First-principles data

Bi2LaTe2F2 (space group #166); r2SCAN+rVV10; magnetization M 0.00 μB/atom
Sr2PoBr2 (space group #164); r2SCAN+rVV10; formation energy per atom -2.13 eV/atom
ScYO3 (space group #62); HSE; magnetization M 0.00 μB/atom
MgHfH6 (space group Pm-3); GGA-PBE; average volume per atom 6.8 Å³/atom
RuBaRbO4 (space group #129); r²SCAN; formation energy per atom -1.88 eV/atom
CoFe3Al2O8 (space group Imm2); r2SCAN+U; magnetization M 0.21 μB/atom
AcCuCs2Cl6 (space group #225); r2SCAN+rVV10; calculated band-gap energy 2.69 eV
CrMnLiF6 (space group #102); a study of an altermagnet's splitting in HSE06 (with r2SCAN's k-mesh correction) (remark: from a coarse k-mesh); HSE06-calculated average altermagnetic (AM) splitting of opposite-spin bands 0.060 eV
half-Heusler PdYSb; GGA-PBE; density 7.31 g/cm^3; E_compound − E_competing phases -144 meV/atom; cohesion energy 4.66 eV/atom
CsCl-type RbI (space group #221); the RPA on two polymorphs (on PBEsol's orbitals); RPA energy relative to the other polymorph 26 meV/atom
ThBa3Se7 (space group #44); r²SCAN; magnetization M 0.00 μB/atom
CrLiK2F6 (space group #123); HSE; spin-alignment-induced bandgap narrowing in HSE06 0.70 eV; HSE06 band gap in the ferromagnetic state 4.38 eV